First-principles data

Li paired with S in Ga₁₉In₁₇N₃₆ of 10 nm thickness was studied in VASP (PBE+U), where its level position in the gap, Et − E_VBM equals 0.8446 eV, its activation energy for electron capture equals 0.0894 eV and its log₁₀ τ_SRH equals -9.07 s. Al₉Ga₂₇N₃₆:Mg was studied in VASP (PBE+U), where its level position in the gap, Et − E_VBM equals 0.3950 eV, its Eb (hole capture) equals 4.06e-05 eV, its log10 of the capture coefficient for holes equals -4.51 cm³/s and its peak temperature in the DLTS spectrum equals 158 K. Within VASP (HSE06 on PBE+U geometries), Sr in Al8Ga28N36 is found to have a level position in the gap, Et − E_VBM of 1.180 eV, an Eb (hole capture) of 0.235 eV, a peak temperature in the DLTS spectrum of 563 K and an Eem of 2.01 eV. Hg in GaN was studied in HSE06 with charge correction, and PBE+U band edges corrected to HSE06, where its level position in the gap, Et − E_VBM equals 0.9975 eV. Within VASP (HSE06 on PBE+U geometries), Ga₃₂In₄N₃₆:Sr is found to have a level position in the gap, Et − E_VBM of 0.9869 eV, an Eb (hole capture) of 0.171 eV, a log10 of the capture coefficient for holes of -7.92 cm³/s and a radiative Cn of 0.0610 10⁻¹³ cm³/s. Within VASP (PBE+U), As in Al13Ga23N36 is found to have a level position in the gap, Et − E_VBM of 0.4608 eV, a log10 of the capture coefficient for holes of -6.72 cm³/s, a peak temperature in the DLTS spectrum of 224 K and an Eem of 3.29 eV. Within HSE06 with charge correction, band edges from PBE+U corrected to HSE06, the Ca center in 1e18 cm⁻³ doped Ga₁₇In₁₉N₃₆ of thickness 700 nm is found to have a level position in the gap, Et − E_VBM of 0.5189 eV. Al₁₆Ga₂₀N₃₆:Ca was studied in HSE06 with charge correction, and PBE+U band edges corrected to HSE06, where its level position in the gap, Et − E_VBM equals 1.006 eV. the carbon–germanium complex in AlN was studied in VASP (PBE+U), where its level position in the gap, Et − E_VBM equals 0.7850 eV, its Eb (hole capture) equals 0.0483 eV, its log10 of the capture coefficient for holes equals -7.60 cm³/s and its peak temperature in the DLTS spectrum equals 399 K. Within VASP (PBE), Al₁₂Ga₂₄N₃₆:C is found to have a level position in the gap, Et − E_VBM of 0.6267 eV, an Eb (hole capture) of 0.117 eV and a peak temperature in the DLTS spectrum of 277 K. Na paired with O in Al₅Ga₁₅In₁₆N₃₆ of 10 nm thickness was studied in VASP (PBE+U), where its level position in the gap, Et − E_VBM equals 0.9458 eV, its activation energy for electron capture equals 0.222 eV, its log₁₀ τ_SRH equals -7.09 s and its IQE at 1000 A/cm² equals 48.6 %. the lithium–oxygen complex in Al₂₀Ga₁₆N₃₆ was studied in VASP (PBE+U), where its level position in the gap, Et − E_VBM equals 1.130 eV, its Eb (hole capture) equals 0.125 eV and its peak temperature in the DLTS spectrum equals 485 K.